According to AM05, the (100) surface of In$_3$PAs$_2$ (Imm2, orthorhombic) (8.5 Å thick) has an ionization potential of 4.96 eV.
According to revPBE, the (100) surface of HfO$_2$ (P4$_2$/nmc, tetragonal) (9.0 Å thick) has an ionization potential of 4.81 eV.
At the r2SCAN level, the (11-20) surface of InAl2P2As (P3m1) (4.0 Å film) shows an ionization potential of 5.94 eV.
According to PBE, a (110)-oriented film of AlAs (approximately 12 Å thick, with P on the outermost As sites) has an ionization potential of 5.38 eV.
At the PBE level, a (001)-oriented film of NaCl (≈14-Å-thick layer) shows an ionization potential of 6.69 eV.
According to PBEsol, the (100) surface of MgZn4S5 (I-4) (8.6 Å film) has an ionization potential of 6.03 eV.
At the r2SCAN level, an isolated sheet of Co$_3$ZnBr$_8$ shows an ionization potential of 6.77 eV.
According to r2SCAN, the (11$\bar{2}$0) surface of Ge$_5$Si$_2$C (P3m1, trigonal) (3.8 Å thick) has an ionization potential of 5.15 eV.
According to PBE0@PBE, the (11$\bar{2}$0) surface of ordered Mg$_{0.5}$Zn$_{0.5}$O (R$\bar{3}$m, rhombohedral) (7.6 Å thick) has an ionization potential of 6.50 eV.
According to TPSS, the (11$\bar{2}$0) surface of PbCaTe$_2$ (R$\bar{3}$m, rhombohedral) (9.0 Å thick) has an ionization potential of 4.67 eV.
At the HSE06@PBE level, the (110) surface of zinc blende InP (F$\bar{4}$3m, cubic) (10.5 Å thick) shows an ionization potential of 5.58 eV. Experimentally, it has an ionisation energy of 5.69 eV ((110) face, photothreshold).
According to r2SCAN+D4, an isolated sheet of GaS (R$\bar{3}$m, rhombohedral) (2 monolayers) has an ionization potential of 6.15 eV. Experiment gives GaS (P63/mmc) an ionisation energy of 6.5 eV.